First-principles data

HSE06 hybrid DFT predicts that Bi2Zr6O15 (P-1) has a calculated electronic band gap of 3.5 eV.
HSE06 hybrid DFT gives Si9O2N6 (P21) a calculated electronic band gap of 2.2 eV.
r2SCANh predicts that Zn₅AlV₅O₂₁C (P1) has a calculated electronic band gap of 2.6 eV.
DD-RSH-CAM with spin-orbit coupling gives Sr₂Mg₃Se₅ (strontium magnesium selenide) (P2/m) a calculated electronic band gap of 3.8 eV.
r2SCAN+rVV10 predicts that LiN₃O₄·2H₂O (C2/c) has a calculated electronic band gap of 3.6 eV.
an optimally tuned hybrid with spin-orbit coupling predicts that orthorhombic Bi₂SiO₅ (Cmc2₁) has a calculated electronic band gap of 4.4 eV.
HSE06 hybrid DFT predicts that GdYFe₂O₆ (gadolinium yttrium iron oxide) (Pmc2₁) has a calculated electronic band gap of 3.6 eV.
r2SCAN+rVV10 predicts that TlBa₂AlS₄ (thallium barium aluminum sulfide) (Pnma) has a calculated electronic band gap of 3.3 eV.
r2SCAN meta-GGA gives LiHf₃N₄ (lithium hafnium nitride) (R3̄m) a calculated electronic band gap of 0.0 eV.
DD-RSH-CAM with spin-orbit coupling gives ZnWO4 (P2/c) a calculated electronic band gap of 5.5 eV.
HSE06 hybrid DFT gives Zn₂GaO₅B (Pbam) a calculated electronic band gap of 4.5 eV.
HSE06 hybrid DFT gives Cs2LiAlAs2 (P-4m2) a calculated electronic band gap of 1.1 eV.
HSE06 hybrid DFT predicts that Cs₇Zn₁₂GaSe₁₆ (cesium zinc gallium selenide) (P1) has a calculated electronic band gap of 3.3 eV.
r2SCAN meta-GGA gives VCo₃Si₆ (vanadium cobalt silicide) (P4̄c2) a calculated electronic band gap of 0.0 eV.
HSE06 hybrid DFT gives Zn3SeS2 (Cc) a calculated electronic band gap of 2.9 eV.
r2SCAN meta-GGA predicts that MnCaB₂O₆ (C2/c) has a calculated electronic band gap of 2.1 eV.